Computed values

amorphous-phase GeS<sub>2</sub>, reaction S-S + H2 → S-H + H-S of one molecule with one S-S bond, at one 2.06 Å bond picked for a low transition state, for a low product and as typical, with the attacked S bonded to 1 S and 1 Ge, and the leaving S to 1 S and 1 Ge at an angle of 101° to the bond
functional: transition-state theory on r2SCAN+rVV10
remark: not checked against measurements; a learned potential made the glass; other bonds change too; no tunnelling or back reaction
log10 of the prefactor in s⁻¹ (including the zero-point term, 25 °C): 10.9
log10 of the rate constant in s⁻¹ (once the molecule is beside the bond, 400 °C): -5.2
log10 of the rate per bond in s⁻¹ (in equilibrium with the gas at 1 bar, 400 °C): -8.9
log10 of the prefactor in s⁻¹ (including the zero-point term, 400 °C): 10.6
log10 of the rate constant in s⁻¹ (once the molecule is beside the bond, 900 °C): 1.3
log10 of the rate per bond in s⁻¹ (in equilibrium with the gas at 1 bar, 900 °C): -2.3

hydrogenated amorphous silicon carbide (a-SiC:H, 42 at.% H, Si<sub>40</sub>C<sub>44</sub>H<sub>60</sub> cell), reaction Si-Si + H2S → Si-SH + H-Si of one molecule with one Si-Si bond, one typical scissile bond of 2.39 Å, first coordination shell of the attacked Si: 1 H, 2 C, 1 Si, of the leaving Si: 2 C, 2 Si at 95°, 115° and 130° from the bond
functional: transition-state theory on r2SCAN+rVV10
remark: not checked against measurements; the glass is a bond-switching model; other bonds change too; no tunnelling or back reaction
log10 of the prefactor in s⁻¹ (including the zero-point term, 900 °C): 13.4

amorphous-phase GeSe, reaction Ge-Ge + HF → Ge-F + H-Ge of one molecule with one Ge-Ge bond, reaction at one typical bond 2.5 Å long, with 2 Se and 2 Ge around the attacked germanium and 2 Se and 2 Ge around the outgoing one, whose remaining bonds lie 92°, 99° and 144° from the reacting bond
functional: transition-state theory on r2SCAN+rVV10
remark: not checked against measurements; a learned potential made the glass; no tunnelling or back reaction
log10 of the prefactor in s⁻¹ (including the zero-point term, 900 °C): 12.5